Simulation summary

L12 Ag3In, point defect Ni_Ag, 1 in 24
functional: HSE06
remark: doubtful
density of states N(E) averaged over approximately EF ± 0.4 eV: 0.286 states/eV per atom

Sc3HfAl8 (Cm)
functional: PBEsol
density of states N(E) averaged over approximately EF ± 0.4 eV: 0.492 states/eV per atom

Ta5W4Pt (P4/mmm)
functional: LDA
remark: doubtful: it includes the strain energy of another functional's geometry
ΔHf: -0.2 eV/atom

Mg3RhCu2 (P4/mmm), (110) surface, 4.4 Å film
functional: HSE06
vacuum work function: 3.4 eV